Simulation summary

Task: estimate the LDA result for Pb substituting for Bi in IrBiS (iridium bismuth sulfide) (Pca21) (1/8 substitution).
Answer: calculated widest band gap in the vicinity of the Fermi level 0.440 eV and calculated highest occupied to lowest unoccupied eigenvalue gap 0.000 eV

Q: What does DD-RSH-CAM+SOC give for Pb substituting for Ca in BaCaS2 (P63/mmc) (1 in 8)?
A: The calculated widest band gap in the vicinity of the Fermi level is 3.416 eV and the calculated highest occupied to lowest unoccupied eigenvalue gap is 3.416 eV.

Task: estimate the SG4 result for ordered In0.125Ga0.25Al0.625P (Pm).
Answer: calculated widest band gap in the vicinity of the Fermi level 1.406 eV and calculated highest occupied to lowest unoccupied eigenvalue gap 1.406 eV

Q: What does HSE06 give for B substituting for Ga in hexagonal InGaO3 (P63/mmc) (1 in 6) (remark: doubtful)?
A: The calculated widest band gap in the vicinity of the Fermi level is 2.681 eV.
Experimentally, undoped InGaO3 (β-Ga2O3 type, C2/m) has a band gap of 3.3 eV (approximate).